Computed values

delafossite CuAlO2 (No. 166) by PBEsol -> lattice thermal conductivity (κ_xx + κ_yy + κ_zz)/3 at room temperature 60.83 W m⁻¹ K⁻¹, κ_L (⊥ c, 300 K) 55.27 W m⁻¹ K⁻¹, κ_L along the c axis at room temperature 71.95 W m⁻¹ K⁻¹, average κ_L at room temperature (isotopically pure) 61.67 W m⁻¹ K⁻¹; vs experiment: thermal conductivity 3.5 W/(m K) (delafossite, 298 K, bulk material), thermal conductivity 3.5 W/(m K) (delafossite, 298 K)
chalcostibite CuSbS2 (Pnma), -0.8% biaxial strain in the (001) plane by HSE06 -> computed band-gap energy 1.75 eV; vs experiment: CuSbS2 (Pnma): optical gap 1.5 eV (surface oxidised to antimony oxide, optical measurements)
Hf3 In2 Ir6 Mg1 (No. 71) by r²SCAN+SOC -> computed band-gap energy 0.00 eV
wolframite-type MgWO4, +2% biaxial strain in the (001) plane by r2SCAN -> E(ε) − E(0) 6.789 meV/atom, average in-plane stress (tensile positive) 4.764 GPa
S1 Se3 Sn1 Zr1 (No. 156) by sX-LDA -> computed lowest direct bandgap 1.584 eV
Al1 In2 O6 Sc1 (No. 148) by r2SCAN -> E_form -2.61 eV/atom
Mn1 Si1 Y1 (No. 129) by HSE06 (remark: doubtful) -> minimum optical phonon frequency ω_min at the Γ point (imaginary modes negative) 133.2 cm^-1
Ba2 Cl1 H3 (No. 164) by HISS -> computed lowest direct bandgap 3.854 eV
I6 In2 Pb1 (No. 146) by r2SCAN -> mean high-frequency relative permittivity 5.308, long-wavelength index of refraction (isotropic average) 2.304
CdSnPAs (I212121) by r2SCAN (remark: without LO-TO splitting) -> top zone-centre optical mode 323 cm^-1
Heusler MnCo2Ge, at 7.5 GPa by r2SCAN -> minimum optical phonon frequency ω_min at the Γ point (imaginary modes negative) 237.9 cm^-1
Ca3 Pb2 Sn1 Te6 (No. 12) by LDA -> volume per atom 31.1 A^3/atom